Crystal  Space group  Method  Result
Zn4SnTe4Se  Cm  r²SCAN  volume 29.8 Å³ per atom
cubic MgTiIrGa  F-43m  RPA@r²SCAN  ΔEf -0.59 eV per atom